With an optimally tuned hybrid (PBE-based), we obtain for AgTlS (Pnma) a tuned short-range exact-exchange mixing parameter of 17.3 % and a spread of the Wannier function used for tuning of 3.38 Å². Calculations on ThLiNSe (P4/nmm) with an optimally tuned hybrid (PBE-based) yield a tuned short-range exact-exchange mixing parameter of 16.1 % and a spread of the Wannier function used for tuning of 2.36 Å². With an optimally tuned hybrid (PBE-based), we obtain for RbPF6 (P63/mmc) a tuned short-range exact-exchange mixing parameter of 52.9 % and a spread of the Wannier function used for tuning of 3.27 Å². Calculations on BeGeN2 (Pmc21) with an optimally tuned hybrid (PBE-based) yield a tuned short-range exact-exchange mixing parameter of 25.2 % and a spread of the Wannier function used for tuning of 1.33 Å². Calculations on Nb2Sr2O7 (Cmc21) with an optimally tuned hybrid (PBE-based) yield a tuned short-range exact-exchange mixing parameter of 22.7 % and a spread of the Wannier function used for tuning of 1.26 Å². With an optimally tuned hybrid (PBE-based), we obtain for BiPbO2F (P21/m) a tuned short-range exact-exchange mixing parameter of 18.1 % and a spread of the Wannier function used for tuning of 2.87 Å². Calculations on Au7P10I (P-31m) with an optimally tuned hybrid (PBE-based) yield a tuned short-range exact-exchange mixing parameter of 32.4 % and a spread of the Wannier function used for tuning of 3.23 Å². Calculations on wurtzite MgTe with an optimally tuned hybrid (PBE-based) yield a tuned short-range exact-exchange mixing parameter of 43.1 % and a spread of the Wannier function used for tuning of 2.88 Å². Calculations on Mg2PoTe (I-42d) with an optimally tuned hybrid (PBE-based) yield a tuned short-range exact-exchange mixing parameter of 45.1 % and a spread of the Wannier function used for tuning of 3.21 Å². With an optimally tuned hybrid (PBE-based), we obtain for Mg2ZrTiO6 (R3) a tuned short-range exact-exchange mixing parameter of 27.2 % and a spread of the Wannier function used for tuning of 1.00 Å². Calculations on Sn2PbBrF5 (Cm) with an optimally tuned hybrid (PBE-based) yield a tuned short-range exact-exchange mixing parameter of 38.1 % and a spread of the Wannier function used for tuning of 1.90 Å². Calculations on TaMgBiO6 (P-421m) with an optimally tuned hybrid (PBE-based) yield a tuned short-range exact-exchange mixing parameter of 22.3 % and a spread of the Wannier function used for tuning of 1.03 Å². Calculations on Cs2PtAs2 (Cmcm) with an optimally tuned hybrid (PBE-based) yield a tuned short-range exact-exchange mixing parameter of 20.0 % and a spread of the Wannier function used for tuning of 2.05 Å². Calculations on zavaritskite (BiOF) with an optimally tuned hybrid (PBE-based) yield a tuned short-range exact-exchange mixing parameter of 18.8 % and a spread of the Wannier function used for tuning of 2.33 Å². With an optimally tuned hybrid (PBE-based), we obtain for BaPbSiO3(SeO3) (P1) a tuned short-range exact-exchange mixing parameter of 30.9 % and a spread of the Wannier function used for tuning of 0.94 Å². Calculations on Cd2BaP2 (P-3m1) with an optimally tuned hybrid (PBE-based) yield a tuned short-range exact-exchange mixing parameter of 18.7 % and a spread of the Wannier function used for tuning of 4.05 Å².